We ran r²SCAN ΔSCF on r²SCAN+rVV10 geometries on a C atom (in C8H23HfN4; bonded to 3 H and N; C-N 1.45 Å; one of 2 alike) of the adsorbed product of the step O-Hf(NEtMe)3* + Me2NNH2 → O-Hf(NEtMe)2(NHNMe2)* + HNEtMe (earlier: Hf(NEtMe)4 binds at O-H and loses NEtMe as HNEtMe) on α-cristobalite SiO2(101) with 4.9 Q³ silanols/nm² (adsorbate coverage of 0.61 per nm²) (remark: not checked against measurements; the product may have lower forms) and found that its core-level C 1s binding-energy shift (relative to C bonded to 3 H and N in gaseous Me2NNH2, a mean over 2 such atoms) is -0.72 eV, its initial-state part of the C 1s shift (relative to C bonded to 3 H and N in gaseous Me2NNH2, a mean over 2 such atoms) is 0.27 eV and its final-state (screening) part of the C 1s shift (relative to C bonded to 3 H and N in gaseous Me2NNH2, a mean over 2 such atoms) is -0.99 eV.